Calculated properties

CrIr5, (10-10) film, about 12 Å thick ({11-20} on the underlying hexagonal axes), with Ni for the outermost Ir / GGA-PBEsol / average nearest-neighbor distance 2.523 Å / z_max − z_min of the atomic positions 10.29 Å / minimum distance d_min from a substitution site to any atom in the rest of the slab 2.422 Å
PdNiSn(10-10) surface (#189), film thickness 12.2 Å / r2SCAN meta-GGA / average nearest-neighbor distance 2.582 Å / extent of the slab's atomic coordinates along the surface normal 10.50 Å / separation of the closest pair of atoms 2.520 Å
NbIr3 (Pm-3m), (311) surface, 4.7 Å film / r2SCAN meta-GGA / average nearest-neighbor distance 2.584 Å / extent of the slab's atomic coordinates along the surface normal 3.406 Å / separation of the closest pair of atoms 2.559 Å
PbCd3S4 (Cm), (010) surface, 6.3 Å film / HSE06 hybrid DFT / average nearest-neighbor distance 2.509 Å / extent of the slab's atomic coordinates along the surface normal 5.016 Å / separation of the closest pair of atoms 2.448 Å
NbW(001) surface (#129), film thickness 12.9 Å / r2SCAN meta-GGA / average nearest-neighbor distance 2.762 Å / extent of the slab's atomic coordinates along the surface normal 11.15 Å / separation of the closest pair of atoms 2.739 Å
YZrZn2 (P4/mmm), (110) surface, 9.6 Å film / r2SCAN meta-GGA / average nearest-neighbor distance 2.865 Å / extent of the slab's atomic coordinates along the surface normal 7.814 Å / separation of the closest pair of atoms 2.778 Å
TiRuO3(110) surface (#11), film thickness 10.8 Å / HSE06 hybrid DFT / average nearest-neighbor distance 1.918 Å / extent of the slab's atomic coordinates along the surface normal 10.25 Å / separation of the closest pair of atoms 1.813 Å
ScVFe2(110) surface (#123), film thickness 10.3 Å / r2SCAN meta-GGA / average nearest-neighbor distance 2.432 Å / extent of the slab's atomic coordinates along the surface normal 9.095 Å / separation of the closest pair of atoms 2.290 Å
Ca5LaN4(100) surface (#12), film thickness 7.6 Å / r2SCAN meta-GGA / average nearest-neighbor distance 2.429 Å / extent of the slab's atomic coordinates along the surface normal 4.976 Å / separation of the closest pair of atoms 2.376 Å
VFePt2(001) surface (#59), film thickness 9.4 Å / r2SCAN meta-GGA (remark: doubtful) / average nearest-neighbor distance 2.637 Å / extent of the slab's atomic coordinates along the surface normal 7.633 Å / separation of the closest pair of atoms 2.609 Å
Sm2Fe2O3Se2(100) surface (#139), film thickness 3.9 Å / GGA-PBEsol / average nearest-neighbor distance 2.196 Å / extent of the slab's atomic coordinates along the surface normal 4.164 Å / separation of the closest pair of atoms 1.992 Å
Cs2TaBr2I4 (C2/m), (110) surface, 6.4 Å film / GGA-PBEsol / average nearest-neighbor distance 2.896 Å / extent of the slab's atomic coordinates along the surface normal 3.313 Å / separation of the closest pair of atoms 2.541 Å
NaHoS2(10-10) surface (#166), film thickness 4.5 Å / GGA-PBEsol (remark: not the ground state) / average nearest-neighbor distance 2.613 Å / extent of the slab's atomic coordinates along the surface normal 5.776 Å / separation of the closest pair of atoms 2.541 Å
V7Fe6(10-11) surface (#166), film thickness 11.9 Å / GGA-PBEsol (remark: doubtful) / average nearest-neighbor distance 2.329 Å / extent of the slab's atomic coordinates along the surface normal 11.32 Å / separation of the closest pair of atoms 2.265 Å
PdAuAg(100) surface (#5), film thickness 9.2 Å / r2SCAN meta-GGA / average nearest-neighbor distance 2.802 Å / extent of the slab's atomic coordinates along the surface normal 7.143 Å / separation of the closest pair of atoms 2.767 Å
plutonium triiodide (#63), nanosheet, 1 monolayer / rVV10 / average nearest-neighbor distance 3.200 Å / z_max − z_min of the atomic positions 4.991 Å / cell length a 4.243 Å / b 10.04 Å